First-principles data

CdSeO$_4$ (Cmcm) was studied in r2SCAN, where its E$_{form}$ equals -0.99 eV per atom. Measurements on CdSeO4 (phase not stated) find a formation enthalpy of -1.093 eV/atom (single crystal, 298 K).